Computed values

Calculations on the hydrogen–gallium complex (H_i–Ga_Si) in low quartz (SiO2) (M_tot = 1 μ_B at q = -1, M_tot = 0 μ_B at q = -2, metastable state at q = -2) with HISS + one-dimensional multiphonon theory with HSE06 coupling (remark: it has rearranged away from the named sites; one charge is never the lowest (negative U); the pair isn't bound at some charges; the repulsion is overstated; such values missed their lab check badly, and real capture can be far faster) yield an electron capture cross section by direct multiphonon emission at 300 K for the defect in charge state -1 of 4.8e-19 cm².
With r2SCAN + one-dimensional multiphonon theory with HSE06 coupling, we obtain for a sulfur-on-oxygen substitution in baddeleyite-type HfO2 (on O bonded to 3 Hf at 2.08 Å on average, magnetization 0 μB per cell at charge +4 and 1 μB per cell at charge +3, not the lowest-energy form at charge +3) (remark: it has rearranged away from the named sites; the same atoms are lower as another defect; one charge is never the lowest (negative U); other routes probably dominate; depends on where the coupling is taken; such values missed their lab check badly, and real capture can be far faster) an electron capture cross section by direct multiphonon emission at 300 K for the defect in charge state +4 of 7.5e-20 cm².
Calculations on a vacancy of Si in 3C-SiC in F-43m (net spin 2 μB at charge 0 and 3 μB at charge -1, in a metastable form at charge 0) with HISS + one-dimensional multiphonon theory with HSE06 coupling (remark: may be a broken-symmetry spin state; other routes probably dominate; such values missed their lab check badly, and real capture can be far faster) yield a σp(T = 300 K) for direct multiphonon capture of a hole at a defect of charge -1 of 3.1e-24 cm².
With HSE06 + one-dimensional multiphonon theory, we obtain for a lithium-on-gallium substitution in GaN (net magnetization 3 μB (q = +1), 2 μB (q = 0)) (remark: the same atoms are lower as another defect; the spin is unsure; from an extrapolated curve; such values missed their lab check badly, and real capture can be far faster) a σp(T = 300 K) for direct multiphonon capture of a hole at a defect of charge 0 of 9.7e-16 cm², a σp(T = 150 K) for direct multiphonon capture of a hole at a defect of charge 0 of 3.5e-16 cm², a σp(T = 450 K) for direct multiphonon capture of a hole at a defect of charge 0 of 1.6e-15 cm², a nonradiative hole capture coefficient at 300 K, direct multiphonon emission, for a centre initially in charge state 0 of 9.7e-09 cm³/s and a thermal activation energy of σp near 300 K, hole capture by the defect in charge state 0 of 0.04 eV.
With HISS + one-dimensional multiphonon theory with HSE06 coupling, we obtain for an iron interstitial in β-Si3N4 (M_tot = 2 μ_B at q = 0, M_tot = 3 μ_B at q = -1, metastable state at q = 0) (remark: a lower electronic state was found; from an extrapolated curve; other routes probably dominate; depends on where the coupling is taken; such values missed their lab check badly, and real capture can be far faster) a σp(T = 300 K) for direct multiphonon capture of a hole at a defect of charge -1 of 6e-22 cm².
Calculations on the vacancy–aluminum complex (V_O–Al_Ga) in InGaZnO4 in P2/m (with an ordered cation distribution, O site with local environment 2 Ga + 2 Zn, mean neighbour distance 1.99 Å, net spin moment 1 μB when the charge is +1 and 0 μB when it is 0, in a metastable geometry when it is +1) with r2SCAN + one-dimensional multiphonon theory with HSE06 coupling (remark: one charge is never the lowest (negative U); the pair isn't bound at some charges; from an extrapolated curve; other routes probably dominate; such values missed their lab check badly, and real capture can be far faster) yield a σp(T = 300 K) for direct multiphonon capture of a hole at a defect of charge 0 of 1.7e-16 cm².
Calculations on Au on Si's site in diamond cubic Si in Fd-3m (net spin 2 μB at charge +1 and 1 μB at charge 0) with HSE06 + one-dimensional multiphonon theory (remark: the spin is unsure; from an extrapolated curve; such values missed their lab check badly, and real capture can be far faster) yield a σp(T = 300 K) for direct multiphonon capture of a hole at a defect of charge 0 of 7.6e-15 cm², a σp(T = 150 K) for direct multiphonon capture of a hole at a defect of charge 0 of 6.8e-15 cm², a σp(T = 450 K) for direct multiphonon capture of a hole at a defect of charge 0 of 7e-15 cm², a nonradiative hole capture coefficient at 300 K, direct multiphonon emission, for a centre initially in charge state 0 of 1.2e-07 cm³/s and a thermal activation energy of σp near 300 K, hole capture by the defect in charge state 0 of 0.00 eV.